Calculated properties

We ran r²SCAN on HSE06 geometries on a Bi atom occupying an Al lattice site in α-Al2O3 (R-3c) (charge +1, spin 1/2, about C3 symmetry, nucleus: Al with 6 O at 1.84 to 2.01 Å, 2.93 Å from the atom with the most spin) (remark: the isotropic part lacks core polarization) and found that its ²⁷Al Fermi contact coupling A$_{iso}$ is -3.49 MHz and its ²⁷Al dipolar hyperfine coupling b (A$_∥$ = a$_{iso}$ + 2b) is 0.29 MHz.
We ran r²SCAN molecular dynamics on a recoiling Ga atom in InGaAs2 (CuAu-ordered zinc blende structure, bonded to 4 As, 144-atom cell at 0 K, kicked along [0.32 -1 -0.62], 23° from pointing at a bonded neighbour, on a line that passes 1.0 Å from the As atom 2.3 Å ahead) (remark: not checked against measurements) and found that its E$_d$ (any lasting lattice damage) is 23.7 eV and its threshold displacement energy for Frenkel pair formation (not necessarily involving the struck atom) is 23.7 eV.
When an F atom (bonded to Mo, and to Hf of the surface; accepting an H bond from O; F-Mo 2.12 Å, F-surface Hf 2.16 Å; one of 2 alike) of intact adsorbed MoF6 on hydroxylated ($\bar{1}$11) facet of m-HfO$_2$ bearing 2.3 terminal and 2.3 bridging OH groups plus 2.3 adsorbed H$_2$O per nm² (coverage = 0.76/nm2) is calculated with HSE06 ΔSCF on r²SCAN+rVV10 geometries (remark: its lab check passed, but had no case like this; a bond of the surface opens), the F 1s core-level binding energy (CLBE, from the surface's pre-adsorption vacuum level, aligned to one measured peak) is 689.58 eV.
We ran PBEsol ΔSCF on r²SCAN+rVV10 geometries on a C atom (bonded to 2 H, O and C) of intact adsorbed EtOH on anatase TiO$_2$(101) fluorinated to 5.2 terminal and 5.2 bridging F per nm² (coverage = 0.86/nm2) (remark: not checked against measurements) and found that its C 1s binding energy shift relative to the C bonded to 2 H, O and C in ethanol vapor is 0.38 eV.
We ran rev-vdW-DF2 on the band of the Hf-O stretch of OH bonded to Hf (one mode per cell) at the reacting site after the step Hf-O-H* + ZnEt2 → Hf-O-ZnEt* + C2H6 (earlier: HfCl4 binds at O-H and loses Cl as HCl, then H2O replaces the grafted group's Cl with OH, releasing HCl (three times)) on α-cristobalite SiO$_2$(101) slab bearing 4.9 single silanols (≡Si-OH) per square nanometer of surface (cell area 1.6 nm²) (remark: such values missed their lab check in r2SCAN+rVV10; the product may have lower forms; less sure, as it couples to atoms that were held) and found that its ν̃_harm is 602 cm-1.
When an O atom (bonded to 2 In and 2 Zn; 2.87 Å from the defect) at an O vacancy holding two H (charge 0; as two H on metals; the missing O was bonded to 3 In; nearest metals In at 1.9 Å, In at 2.3 Å, In at 2.4 Å, Zn at 3.2 Å and Zn at 3.3 Å) in In-Zn-O in the amorphous phase (In:Zn at. ratio 1:1) is calculated with HSE06 on r²SCAN geometries (remark: such values missed their lab check; a learned potential made the glass; includes a lasting rearrangement of the glass), the ¹⁷O QCC (C_Q) is 2.10 MHz.
When the C$_\text{Ge}$-S$_\text{Ge}$ associate in Ge (at the measured lattice, charge +1, C3v symmetry, local vibrational mode: the 2nd highest of 2) is calculated with RPBE, the vibrational wavenumber in the harmonic approximation using a cell with 64 sites and a single k point is 297 cm-1.
We ran CCSD(T)//ωB97X-D3(BJ) on the gas-phase dissociative electron attachment e⁻ + NbF4(NHMe) → NbF4⁻ + NHMe (remark: not checked against measurements) and found that its thermochemical threshold at 0 K is 1.70 eV.
We ran r²SCAN on HSE06 geometries on the Al$_\text{Ti}$-V$_\text{O}$ associate in tetragonal SrTiO$_3$ (charge +2, spin 1/2, on the O site with 4 Sr and 2 Ti at a mean 2.49 Å, about C1 symmetry, nucleus: O with 2 Ti at 1.93 to 2.00 Å and 3 Sr at 2.60 to 2.81 Å, 2.89 Å from the atom with the most spin, mean of 2 alike) (remark: some of the distortion may be the host's own; in a test radical the isotropic part was over 25% off the all-electron value) and found that its a$_{iso}$(¹⁷O) is -6.65 MHz and its ¹⁷O anisotropic hfi parameter (A∥ − a)/2 is -5.14 MHz.
When S trapped at a vacancy of Sc in intermetallic ScAl (No. 221) (7 Sc and 3 Al around S, one Al hop giving V_Al + Al_Sc, vacancy E$_f$ included, S uptake from H$_2$S with H$_2$ evolution, removed Sc relative to its elemental phase) is calculated with RPBE on rescaled r²SCAN geometries (remark: not checked against measurements), the heat of solution without zero-point correction is 0.63 eV and the ΔE$_{sol}$ (with r2SCAN ZPE correction) is 0.54 eV.
When the band of the O-H stretch of weakly hydrogen-bonded OH bonded to three La (the higher in wavenumber of 2 such; one mode per cell) at the reacting site before the step O-HfCl3* + H2O → O-HfCl2(OH)* + HCl (earlier: HfCl4 binds at O-H and loses Cl as HCl) on hydroxyl-terminated hexagonal La$_2$O$_3$(0001) with a surface OH density of 10.0 nm⁻² (cell area 1.2 nm²) is calculated with rev-vdW-DF2 (remark: not checked against measurements; one of several forms of this termination), the infrared intensity per cell for polarization perpendicular to the surface is 15 km/mol.
We ran LAK on r²SCAN geometries on an O atom (bonded to 2 In and 2 Zn; 2.61 Å from the defect) at an O vacancy (charge +2; the missing O was bonded to 4 In; nearest metals In at 2.3 Å, In at 2.4 Å, In at 2.4 Å, Zn at 2.8 Å and In at 3.3 Å) in amorphous indium gallium zinc oxide with an atomic ratio of In:Ga:Zn = 1:1:2 (remark: such values missed their lab check; a learned potential made the glass; includes a lasting rearrangement of the glass) and found that its ¹⁷O QCC (C_Q) is 2.64 MHz.
When Be on Ga's site next to a vacancy of O in beta-Ga2O3 (C2/m) (charge 0, spin 1/2, on the Ga site with 4 O at a mean 1.84 Å and the O site with 3 Ga at a mean 1.91 Å, about Cs symmetry, nucleus: Ga with 4 O at 1.83 to 1.88 Å, 3.42 Å from the atom with the most spin) is calculated with HSE06 hybrid DFT (remark: this charge is never the stable one), the ⁶⁹Ga quadrupole coupling constant is 16.7 MHz, the EFG asymmetry parameter η is 0.53, the Voronoi spin population of the atom is 0.015 electrons, the s-projected spin magnetization within the atom's PAW sphere is 0.007 electrons, the PAW-sphere p spin population of the atom is 0.006 electrons and the d-orbital spin population in the atom's PAW sphere is 0.001 electrons.
When an O atom (bonded to 1 In and 3 Zn; 3.36 Å from the defect) at an O vacancy with one H 2.9 Å away (charge -1; as H on metal; the missing O was bonded to 4 Zn; the metals nearest to the vacant site are Zn at 1.5 Å, Zn at 1.6 Å, Zn at 1.8 Å, Zn at 2.3 Å and Zn at 3.2 Å) in amorphous In-Zn oxide (In:Zn = 1:2) is calculated with r2SCAN meta-GGA (remark: not checked against measurements; a learned potential made the glass; it may ionize in a larger cell; metals trap two of the electrons, and in HSE06 such forms are almost never as stable as charge +1; without the cell's charged background, about 0.2 eV higher per unit of positive charge; with the core hole its sign may differ), the initial-state chemical shift of the O 1s binding energy from its mean in the defect-free film is -0.31 eV and the O 1s BE shift (initial state only, same atom, defective minus pristine) is 0.07 eV.
When gaseous AlMe2(iPr-amd)⁺ (doublet, cation of: (N,N'-diisopropylacetamidinato)dimethylaluminium) is calculated with ωB97X-D3(BJ), the charge on the Al atom from Hirshfeld population analysis (HPA) is 0.52 e, the Hirshfeld charge q(CH3) of each methyl ligand is -0.16 e, the Hirshfeld charge on the iPr-amd (N,N'-diisopropylacetamidinato) ligand is 0.80 e, the Hirshfeld spin on Al is 0.02, the Hirshfeld fragment spin population per methyl ligand is 0 and the Hirshfeld spin population on the N,N'-diisopropylacetamidinato ligand is 0.98.
When Ti-doped t-Hf$_{0.75}$Zr$_{0.25}$O$_2$ (P42/nmc, 6.25% Ti on cation sites) (zero external stress, random alloy modelled by one Hf$_{23}$Zr$_7$Ti$_2$O$_{64}$ SQS) is calculated with HSE06 hybrid DFT (remark: not checked against measurements; the tetragonal cell is distorted, and is tetragonal only on average; the cell is held, and may deform if free), the average high-frequency dielectric constant ε$_∞$ is 4.56.